1. Ge impurity in the Σ5 (001) twist GB of fcc Ir, substituting for Ir 1.2 Å from the boundary plane, one solute atom per 0.74 nm²: r2SCAN (remark: this method missed its lab check) segregation energy relative to a substitutional site in bulk Ir (negative = favorable segregation) -0.84 eV